Au (111)/X2 oxyorthosilicate-type Y2SiO5 (−111) interface | r2SCAN+rVV10 with HSE06 band edges | n-type Schottky barrier height 3.96 eV
Nb3Rh on N-terminated diamond(001) | r2SCAN with HSE06 band edges (remark: this method failed its lab check) | n-type Schottky barrier height 3.26 eV | p-type Schottky barrier height 2.03 eV
Ge/Al0.6875Ga0.3125As on GaAs(110) | HSE06 + SOC | valence band offset ΔE_v (positive if lower in Al0.6875Ga0.3125As) 1.044 eV | theoretical energy gap of Ge 0.711 eV | theoretical energy gap of Al0.6875Ga0.3125As 1.950 eV
BaTiO3 (100) [P4mm] (distorted by relaxation) on a SrRuO3 (010) [Pnma] substrate | r2SCAN+rVV10 (remark: this method missed its lab check) | bulk electronic dielectric constant of the film material normal to the interface 5.81
In (101)/scheelite-type CaWO4 (001) interface | r2SCAN+rVV10 (remark: this method failed a lab check: a work of adhesion's change between two substrates) | ideal work of separation 0.33 J/m2 | interfacial work of adhesion (bounded above by 2γ of the metal) 0.33 J/m2 | Young's contact angle 111 degrees
C in place of Ge at the interface of PdGe(001) on Ge(111), 1.2×10¹⁴ per cm² | DFT-HSE06 (remark: another sort of site lies lower; an idealized interface; the same calculation in r2SCAN failed its lab check) | segregation energy relative to bulk germanium -0.54 eV | segregation energy E_seg from the PdGe interior -2.49 eV | energy to move the dopant from the germanium interior to the PdGe interior 1.95 eV
NbAu2 (10-10) [P6/mmm] on a RbCl (100) [Fm-3m] substrate | r2SCAN+rVV10 (remark: this method failed a lab check: work of separation) | ideal work of separation 0.94 J/m2
TaB on InGaP2(001) | DFT-r2SCAN | interface energy E_int 1.51 J/m2
Pbcm PbO(100) on Pnma GeS(100) | r2SCAN+rVV10 | ideal work of separation 0.34 J/m2 | shortest nearest-neighbour distance across the interface 3.69 angstrom | interfacial dipole energy -0.19 eV
Ag (111) [Fm-3m] on an Au2O3 (010) [Fdd2] substrate | r2SCAN+rVV10 (remark: this method failed a lab check: work of separation) | ideal work of separation 2.36 J/m2
HfSiO4/NiTi interface | r2SCAN with HSE06 band edges (remark: a learned potential made the glass; doubtful) | p-type Schottky barrier height 4.821 eV
Zn (0001)/wolframite-type MgWO4 (010) interface | r2SCAN+rVV10 with HSE06 band edges | n-type Schottky barrier height 0.96 eV
V on BP(001) | r2SCAN with HSE06 band edges (remark: this method failed a lab check: a barrier's change between two contacts on one III–V crystal; this method failed a lab check: a barrier's change between two nitrides or other such compounds on Si or Ge) | n-type Schottky barrier height 0.83 eV | p-type Schottky barrier height 1.12 eV
Pnma LaScO3(100) on Im-3m W(110) | r2SCAN+rVV10 (remark: this method missed its lab check) | bulk static ε_r of the film material along the surface normal 28.2 | bulk electronic dielectric constant of the film material normal to the interface 4.65
PdSn3/GaSb (001) stack | DFT-r2SCAN | interface energy E_int 0.36 J/m2
Mo2N (100) [I4_1/amd] on an YSi2 (10-10) [P6/mmm] substrate | r2SCAN+rVV10 | ideal work of separation 3.39 J/m2 | shortest nearest-neighbour distance across the interface 1.95 angstrom | work function of Mo2N minus that of YSi2 -0.51 eV